{"compound": "GaInAuCuTe₄", "space_group": "I4̄, No. 82", "system": "(101)-oriented surface", "method": "r2SCAN+rVV10", "surface energy [J m⁻²]": 0.42}
{"compound": "Th2Tl", "space_group": "I4/mcm", "system": "(001) surface", "method": "r²SCAN", "surface energy [J m⁻²]": 1.15}
{"compound": "Li2SrSiO4", "space_group": "P3121", "system": "(10-10) surface", "method": "r²SCAN", "surface energy [J m⁻²]": 0.96}
{"compound": "PtB", "space_group": "R3̄m, No. 166", "system": "(101̄7)-oriented surface", "method": "r²SCAN", "surface energy [J m⁻²]": 1.85}